Computed values

Within ωB97M-V//ωB97X-D3(BJ), the gas-phase dissociation nPrOH⁺ → CH2CH2OH + CH3⁺ (parent molecule: 1-propanol) (remark: not checked against measurements) is found to have a D(0 K) of 3.80 eV.
Within DD-r²SCAN, a defect pair of an O vacancy defect and substitutional Si on the Hf site in polar orthorhombic HfO₂ (space group No. 29) (in its lowest form at each charge) (remark: not checked against measurements) is found to have a charge-state +1 relaxation volume, Fermi level pinned to the valence band edge of -9.8 Å3 and a relaxation volume in charge state +1 with the Fermi level at the conduction band minimum of -8.0 Å3.
Within PBE0-D3(BJ)//ωB97X-D3(BJ), the gas-phase dissociative ionization e⁻ + SiCl3(OtBu) → SiCl2(OtBu)⁺ + Cl + 2 e⁻ (remark: not checked against measurements) is found to have a thermochemical threshold at 0 K of 11.70 eV.
Within GGA-PBEsol, Si-doped wurtzite Al₀.₆₇Sc₀.₃₃N with Si on 12.5% of cation sites and charge-compensating vacancies on 4.17% of cation sites (stress-free, one quasi-random Al24Sc16Si6N48 cell) is found to have a static dielectric constant perpendicular to c at fixed strain of 10.43 and a static k value along c at fixed strain of 13.71.